CdAlBiTe [R3m] was studied in r2SCAN+rVV10, where its volume equals 33 Å³/atom. The (1 1 1̄) face of BaCa₄Ge₂N₆ [C2/m] was studied in DFT (r2SCAN), where its surface energy equals 0.9 J/m2. gamma-In₂Se₃ was studied in perturbation theory (r2SCAN), where its electronic permittivity, as AMSET was given it equals 6.8. MgFe₂PtO₆ [R3] was studied in r2SCAN+U, where its density equals 6.78 g/cm³ and its energy above competing phases equals 21 meV/atom. WSi4As2P4 [P21/m] was studied in hybrid DFT (HSE06), where its calculated band gap equals 0.0 eV. PdBr₂ [Pnnm] (temperature: 300) was studied in Boltzmann equation in r2SCAN+rVV10 (remark: relaxed again to a volume 8% smaller than its try's), where its mean lattice thermal conductivity at 300 K by the Boltzmann equation in r2SCAN equals 1.71 W/(m K), its lattice thermal conductivity in its worst direction at 300 K by the Boltzmann equation in r2SCAN equals 0.42 W/(m K), its ratio of the best direction's lattice thermal conductivity to the worst's at 300 K by the Boltzmann equation in r2SCAN equals 10.16, its mean width of the phonons, as a share of their frequency, at 300 K by the Boltzmann equation in r2SCAN equals 4.12 % and its share of the lattice thermal conductivity that is tunnelling between modes at 300 K by the Boltzmann equation in r2SCAN equals 6.67 %. Within DFT (r2SCAN), the (1 0 0) face of Tc₅BeSi₂ [I4/mcm] is found to have a work function of 5.0 eV. Within DFT (r2SCAN), Ti₂GaN [P6₃/mmc] (spin-orbit: if heavy) is found to have a logarithmic mean energy of the phonons that couple of 28.2 meV and a product of λ and the phonons' mean square energy in r2SCAN, with any correction for spin-orbit coupling of 414 meV². Within anisotropic Eliashberg theory in r2SCAN, Ti3MoC3 [Cmcm] is found to have a superconducting temperature by anisotropic Eliashberg theory in r2SCAN of 0.2 K. ZnBe₃Se₄ [Pmn2₁] (carriers: holes) was studied in a model fitted to full electron-phonon transport (PBEsol, on bands fitted to HSE06's, with spin-orbit coupling), where its best power factor with holes, as a mean over directions, by a model fitted to full matrix elements equals 8.8 μW/(cm K²). Within DFT (r2SCAN), RbRh₅S₈ [C2/m] is found to have a density of 5.38 g/cm³, an energy above competing phases of 0 meV/atom and a cohesive energy of 4.39 eV/atom. anatase TiO2 [I41/amd] was studied in DD-r2SCANH, where its calculated band gap equals 3.9 eV. As measured, it has a band gap of 3.2 eV (anatase, bulk).